Calculated properties

tetragonal CaCo2SiP (space group I4mm) was studied in PBEsol, where its E_f equals -0.8 eV per atom. Within OFR2, monoclinic Y6Sb3Te2Se (space group C2/m) is found to have an E_f of -1.5 eV per atom. Within r2SCAN, Pb3Sn3S4Se2 (space group P3m1) is found to have an E_f of -0.5 eV per atom. tetragonal NaBaAgVSe4 (space group I-4) was studied in SevenNet-0 (machine-learned potential), where its E_f equals -1.0 eV per atom. tetragonal ScPd2Ga (space group P4/mmm) was studied in HSE06, where its E_f equals -0.9 eV per atom. Within HSE06, tetragonal SrWS4 (space group I4_1/a) is found to have an E_f of -1.0 eV per atom. Within r2SCAN+D4, Cs3KAu2P2 (space group Pm) (remark: doubtful: it includes the strain energy of another functional's geometry) is found to have an E_f of -0.5 eV per atom. Within HSE06, cubic ZrNi4In (space group F-43m) (remark: doubtful: it includes the strain energy of another functional's geometry) is found to have an E_f of -0.3 eV per atom. trigonal ordered Ca0.5Sr2.5As2 (space group P-3m1) was studied in HSE06 (remark: doubtful: it includes the strain energy of another functional's geometry), where its E_f equals -1.2 eV per atom. Within MACE-MPA-0 (machine-learned potential), monoclinic YHOSe (space group P2_1/m) is found to have an E_f of -2.1 eV per atom. Within HSE06, Y3Ru2In (space group P4/mmm) is found to have an E_f of -0.5 eV per atom. Within LDA, trigonal Ta2Mo (space group P-3m1) (remark: doubtful: it includes the strain energy of another functional's geometry) is found to have an E_f of -0.1 eV per atom. hexagonal Pt3Au (space group P-6m2) was studied in PBEsol, where its E_f equals 0.1 eV per atom. Within r2SCAN, cubic Sc3NiAl4 (space group Im-3m) (remark: doubtful: it includes the strain energy of another functional's geometry) is found to have an E_f of -0.3 eV per atom. tetragonal V2Ni3 (space group I4/mmm) was studied in r2SCAN+rVV10 (remark: doubtful: it includes the strain energy of another functional's geometry), where its E_f equals -0.2 eV per atom. tetragonal Ca3BN3 (space group P4/mmm) was studied in PET-MAD-S 1.6 (machine-learned potential), where its E_f equals -1.3 eV per atom. Within r2SCAN, RhAlCl6 (space group C2) (remark: doubtful: it includes the strain energy of another functional's geometry) is found to have an E_f of -1.3 eV per atom. Within PET-MAD-S 1.6 (machine-learned potential), Rh4AlGaSi4 (space group C2/m) is found to have an E_f of -0.7 eV per atom. Within SCAN+rVV10, tetragonal MgS (space group P4_2/mnm) is found to have an E_f of -1.7 eV per atom. Measurements on MgS (Fm-3m) find a formation enthalpy of -84.39 kcal/mol (298 K). Within MACE-MPA-0 (machine-learned potential), rhombohedral Ti2NAs (space group R3m) is found to have an E_f of -1.3 eV per atom. monoclinic Rh4As4SO3 (space group Cm) was studied in r2SCAN, where its E_f equals -0.8 eV per atom. Within r2SCAN, InGaSb2O8 (space group P-1) is found to have an E_f of -1.7 eV per atom. Within r2SCAN+rVV10, Zn6S3SeTe2 (space group P3m1) is found to have an E_f of -0.8 eV per atom. hexagonal HfAuAl (space group P6_3/mmc) was studied in PBEsol, where its E_f equals -0.6 eV per atom. Rb3NaH4Po4 (space group Imm2) was studied in HSE06, where its E_f equals -0.5 eV per atom. Within r2SCAN, hexagonal YPdAs (space group P6_3mc) is found to have an E_f of -1.3 eV per atom. Within r2SCAN+rVV10+SOC, TaW2Nb (space group C2/m) is found to have an E_f of 0.0 eV per atom. NbO2 (space group Pa-3) was studied in OFR2, where its E_f equals -2.5 eV per atom. Experimentally, NbO2 (I41/a) has a formation enthalpy of -796.6 kJ/mol (298 K). Within PET-MAD-S 1.6 (machine-learned potential), hexagonal Si3C (space group P6_3mc) is found to have an E_f of 0.3 eV per atom. orthorhombic Ta3TeS (space group Cmcm) was studied in r2SCAN (remark: doubtful: it includes the strain energy of another functional's geometry), where its E_f equals -0.5 eV per atom. Within SevenNet-l3i5 (machine-learned potential), tetragonal RuTaO4 (space group I4_1md) is found to have an E_f of -1.9 eV per atom. Within HSE06, cubic Rb2NaIrO6 (space group Fm-3m) is found to have an E_f of -0.8 eV per atom.